Calculated properties

Formula, Space group, System, Method, Remark, Result
MgPtO3, R3c, -, r2SCAN meta-GGA, -, magnesium phonon band centre 347 cm⁻¹; platinum phonon band centre 194 cm⁻¹; oxygen phonon band centre 497 cm⁻¹
NiTaO₄, I4₁md, evaluated at temperature T = 600 K, r2SCAN+U, -, lattice contribution to the thermal conductivity 4.0 W/(m·K); phonon thermal conductivity of the isotopically pure crystal 4.0 W/(m·K); lattice thermal conductivity κL for 100 nm grains 3.1 W/(m·K); phonon thermal diffusivity 1.1 mm²/s; CV 3.57 MJ/(m³ K); Cv-weighted anharmonic phonon linewidth as % of frequency 4.2
irarsite (IrAsS), P213, holes, r2SCAN + spin-orbit coupling, -, thermopower S with 1e+18 carriers/cm³ at 900 K 780 uV/K; thermopower S with 1e+19 carriers/cm³ at 900 K 582 uV/K; thermopower S with 1e+20 carriers/cm³ at 900 K 386 uV/K; thermopower S with 1e+21 carriers/cm³ at 900 K 203 uV/K
Y₆NiSi₂S₁₄, P3, -, r2SCAN and PBEsol+U, signs depend on the cell's orientation, piezoelectric charge coefficient d11 0.1 pC/N; piezoelectric charge coefficient d14 0.1 pC/N; piezoelectric charge coefficient d15 5.5 pC/N; piezoelectric charge coefficient d22 0.7 pC/N; piezoelectric charge coefficient d31 26.5 pC/N; piezoelectric charge coefficient d33 -66.1 pC/N
SrAg₂SnSe₃S, P1, -, r2SCAN+rVV10 and r2SCAN, signs depend on the cell's orientation, piezoelectric charge coefficient d21 1.1 pC/N; piezoelectric charge coefficient d22 -0.8 pC/N; piezoelectric charge coefficient d23 -1.7 pC/N; piezoelectric charge coefficient d24 7.7 pC/N; piezoelectric charge coefficient d25 -10.7 pC/N; piezoelectric charge coefficient d26 2.4 pC/N
MgP₄, P2₁/c, -, r2SCAN + spin-orbit coupling, "The undoped crystal's own electrons and holes change the coefficient by 10 μV/K or more up to 10¹⁹ per cm³ at 900 K, and the second set's often at heavier doping and lower temperature too. Those values hang on the gap, and on giving electrons and holes the same relaxation time. r2SCAN usually makes a gap too narrow. HSE06 gives these bands a gap of 1.20 eV", intrinsic conductivity normalised by the scattering time τ along the axis of highest σ at 600 K 0.0042 ×10¹⁸ per Ω m s; intrinsic conductivity normalised by the scattering time τ along the axis of highest σ at 900 K 0.11 ×10¹⁸ per Ω m s; undoped electrical conductivity over relaxation time along the second principal axis at 600 K 0.0035 ×10¹⁸ per Ω m s; undoped electrical conductivity over relaxation time along the second principal axis at 900 K 0.080 ×10¹⁸ per Ω m s; intrinsic conductivity per relaxation time σ/τ at 600 K along the least conductive axis 0.0021 ×10¹⁸ per Ω m s; intrinsic conductivity per relaxation time σ/τ at 900 K along the least conductive axis 0.054 ×10¹⁸ per Ω m s
SrCa₂Se₃, Immm, -, r2SCAN and r2SCAN+rVV10, -, optical permittivity ε_opt 4.98; ε_ion 5.96; n 2.23; birefringence 0.001; sub-gap reflectivity R 0.145; electronic dipole polarizability 22.3 Å³ per formula unit
zinc-blende BP, -, hole transport, PBEsol on HSE06 bands + spin-orbit coupling, -, total density-of-states effective mass at room temperature 0.92 m₀; 300 K effective density of states of the band 2.2 ×10¹⁹ per cm³; modelled thermopower at room temperature for a carrier density of 1 × 10¹⁸ cm⁻³ 440 uV/K; highest model-predicted power factor (PF) at room temperature 120 μW/(cm K²); optical permittivity ε_opt 8.30; static dielectric constant 8.4
Al₂SnO₄, Ama2, evaluated at temperature T = 600 K, r2SCAN meta-GGA, -, lattice thermal conductivity along the a axis 2.7 W/(m·K); b-axis lattice thermal conductivity 2.9 W/(m·K); c-axis phonon thermal conductivity kph 2.7 W/(m·K)
SrMg₂WN₄, Pmn2₁, -, r2SCAN meta-GGA, -, maximum polar-mode LO frequency ωLO 935 cm⁻¹
olivine-type Ca₂GeS₄, -, evaluated at temperature T = 300 K, r2SCAN+rVV10, -, lattice contribution to the thermal conductivity 3.7 W/(m·K); phonon thermal conductivity of the isotopically pure crystal 3.8 W/(m·K); lattice thermal conductivity κL for 100 nm grains 2.5 W/(m·K); phonon thermal diffusivity 2.5 mm²/s; CV 1.49 MJ/(m³ K); Cv-weighted anharmonic phonon linewidth as % of frequency 1.6
A-type Eu₂O₃, P3̄m1, evaluated at temperature T = 600 K, r2SCAN meta-GGA, -, κL ∥ a (within one 100 nm grain) 2.7 W/(m·K); b-axis lattice thermal conductivity of a single 100 nm grain 2.7 W/(m·K); c-axis lattice thermal conductivity of a single 100 nm grain 2.6 W/(m·K)
Sr₂YNbO₆, C2/m, -, r2SCAN meta-GGA, has imaginary modes, frequency of the most unstable phonon mode -74 cm⁻¹; frequency of the highest phonon mode 795 cm⁻¹
Cs₂Ni₃S₄, Fmmm, evaluated at temperature T = 300 K, r2SCAN meta-GGA, -, lattice thermal conductivity along the a axis 4.3 W/(m·K); b-axis lattice thermal conductivity 3.8 W/(m·K); c-axis phonon thermal conductivity kph 0.40 W/(m·K)
NaBa₄B₃N₆, Im3̄m, -, r2SCAN meta-GGA, -, dω/dP of the highest-frequency phonon 9.1 cm-1/GPa; Grüneisen parameter of the highest-frequency mode 0.37; smallest Gruneisen parameter of phonon modes at 50 cm-1 and above -0.8; elastic bulk modulus 68 GPa
Y3ScO6, Ia-3, at 300 K, r2SCAN meta-GGA, -, lattice contribution to the thermal conductivity 8.9 W/(m·K); phonon thermal conductivity of the isotopically pure crystal 8.9 W/(m·K); lattice thermal conductivity κL for 100 nm grains 5.2 W/(m·K); phonon thermal diffusivity 3.8 mm²/s; CV 2.34 MJ/(m³ K); Cv-weighted anharmonic phonon linewidth as % of frequency 1.7
CuAu-I ordered InGaAs₂, -, electron transport, r2SCAN + spin-orbit coupling, "The undoped crystal's own electrons and holes change the coefficient by 10 μV/K or more up to 10¹⁸ per cm³ at 900 K, and the second set's often at heavier doping and lower temperature too. Those values hang on the gap, and on giving electrons and holes the same relaxation time. r2SCAN usually makes a gap too narrow. HSE06 gives these bands a gap of 0.59 eV", thermopower S with 1e+18 carriers/cm³ at 600 K -170 uV/K; thermopower S with 1e+19 carriers/cm³ at 600 K -71 uV/K
BaMnB₂O₅, P2₁/c, -, r2SCAN+U, -, root-mean-square displacement of Ba along one axis at 298 K 0.089 angstrom; root-mean-square displacement of Mn along one axis at 298 K 0.087 angstrom; root-mean-square displacement of B along one axis at 298 K 0.087 angstrom; root-mean-square displacement of O along one axis at 298 K 0.101 angstrom
La5GaSe8, I-4, holes, r2SCAN + spin-orbit coupling, -, thermopower S with 1e+18 carriers/cm³ at room temperature 551 uV/K; thermopower S with 1e+19 carriers/cm³ at room temperature 355 uV/K; thermopower S with 1e+20 carriers/cm³ at room temperature 173 uV/K; thermopower S with 1e+21 carriers/cm³ at room temperature 36 uV/K
TaRu3, P-6m2, -, r2SCAN meta-GGA, -, resistivity ρ at 300 K 23 μΩ·cm
Ca₃CuRhO₆, C2/c, evaluated at temperature T = 600 K, r2SCAN meta-GGA, -, 50% quantile of the κL-weighted phonon frequency distribution 71 cm⁻¹; 90% quantile of the κL-weighted phonon frequency distribution 240 cm⁻¹
ZnSnSbP, Cc, evaluated at temperature T = 600 K, r2SCAN+rVV10, -, lattice contribution to the thermal conductivity 5.9 W/(m·K); phonon thermal conductivity of the isotopically pure crystal 6.1 W/(m·K); lattice thermal conductivity κL for 100 nm grains 3.2 W/(m·K); phonon thermal diffusivity 3.9 mm²/s; CV 1.54 MJ/(m³ K); Cv-weighted anharmonic phonon linewidth as % of frequency 1.4
NiAs-type RhTe, -, -, r2SCAN meta-GGA, -, Tc (μ* = 0.10) 3.6 K; Tc (μ* = 0.16) 1.7 K
Ca₂Si₅N₈, Cc, -, r2SCAN meta-GGA, -, vibrational Helmholtz energy A_vib at 50 K 101 meV per atom; vibrational Helmholtz energy A_vib at 100 K 100 meV per atom; vibrational Helmholtz energy A_vib at 200 K 95 meV per atom; vibrational Helmholtz energy A_vib at 298 K 85 meV per atom; vibrational Helmholtz energy A_vib at 600 K 25 meV per atom; vibrational Helmholtz energy A_vib at 1000 K -105 meV per atom